According to r2SCAN+rVV10, KLaF4 (I41/amd) has an E_f of -4.0 eV/atom.
At the DFT-r2SCAN level, orthorhombic LaCoAl2 (Cmcm, no. 63) shows a density ρ of 5.49 g cm⁻³, an energy relative to the most stable decomposition products of 62 meV/atom, a cohesive energy of 4.40 eV/atom and a density of states at the Fermi level of 0.44 per eV per atom.
At the DFT-r2SCAN level, monoclinic NaAgCO3 (C2/m, no. 12) shows a calculated direct gap Eg^dir of 1.80 eV.
At the DFT-r2SCAN level, orthorhombic WCl4 (tungsten(IV) chloride) (Cmmm, no. 65) shows a volume of 25 A^3/atom.
According to DFT-r2SCAN, orthorhombic BOF (boron fluoride oxide) (Pca21, no. 29) has a density ρ of 2.65 g cm⁻³, an energy relative to the most stable decomposition products of -16 meV/atom and a cohesive energy of 6.06 eV/atom.
At the HSEsol level, tetragonal Rb2Hg2Te3 (I4/mmm, no. 139) (no spin) shows a calculated band-gap energy of 0.0 eV.
At the DFT-r2SCAN level, RhIrTe4 (Pmn21) shows a magnetic moment per atom of 0.0 Bohr magnetons per atom.
According to DFT-r2SCAN, trigonal LuZnON (P3m1, no. 156) has a volume of 13 A^3/atom.